crystal & space group & case & functional & remark & ⁴⁷Ti hyperfine matrix eigenvalue with the smallest absolute value [MHz] & intermediate-magnitude principal value of the ⁴⁷Ti hyperfine tensor [MHz] & principal value of A(⁴⁷Ti) with the largest magnitude [MHz] & core spin-polarisation contribution to the ⁴⁷Ti Fermi contact term [MHz] \\
\hline
tetragonal strontium titanium oxide & - & substitutional gold on the titanium site (AuTi), charge -2, spin 1/2, about C1 symmetry, nucleus: Ti with 6 O at 1.84 to 2.09 Å, 3.92 Å from the atom with the most spin & hybrid DFT (HSE06) & hardly checked against measurements for such a metal; this charge is never the stable one; some of the distortion may be the host's own & -5.40 & -5.49 & -9.68 & 1.36 \\
rutile TiO2 & P42/mnm & Ir on Ti's site, charge +3, spin 1, about D2h symmetry, nucleus: Ti with 6 O at 1.84 to 2.10 Å, 3.08 Å from the atom with the most spin, mean of 2 alike & hybrid DFT (HSE06) & hardly checked against measurements for such a metal; the ground state is unsure & -3.52 & -4.04 & -6.92 & -0.15 \\